We ran harmonic transition-state theory on r2SCAN+rVV10//rev-vdW-DF2 on *Si2H6 → *SiH3SiH2 + *H on Rh(211) predosed with chlorine to 5.6 atoms nm⁻² (surface cell area 1.07 nm²) (remark: the same calculation in rev-vdW-DF2 missed its lab check on clean surfaces' barriers; a bond is so stretched that an adsorbate may be little more than its pieces; an adsorbed state may be short-lived; the saddle has no imaginary mode on a rigid slab; the saddle is mainly another motion than the bond's breaking; the slab's lower magnetic state isn't used) and found that its log10 of the backward rate constant in s⁻¹ (300 °C, per site at unit coverages) is -10.3. We ran HSE06 on r2SCAN geometries on a Zn atom (bonded to 5 O; 3.54 Å from the defect) at interstitial H (charge -1; as H on metal; nearest metals In at 1.9 Å, In at 1.9 Å, In at 3.2 Å, In at 3.2 Å and In at 3.5 Å) in amorphous In-Zn oxide (In:Zn = 5:1) (remark: such values missed their lab check; a learned potential made the glass; usually not the lowest form at this charge; includes a lasting rearrangement of the glass) and found that its quadrupole coupling C_Q of ⁶⁷Zn is -25.5 MHz.